Zn4SO3 (P-43m), neutral V_{O} center, 32-atom cell, μi = μi(pure element) | PBEsol (remark: doubtful: it includes the strain energy of another functional's geometry) | formation energy E_f 4.03 eV
AuK3Ge4 (Pmmn), neutral Au_{Ge} center (site 2 of 2), 32-atom cell, μi = μi(pure element) | PBEsol (remark: doubtful) | formation energy E_f 1.57 eV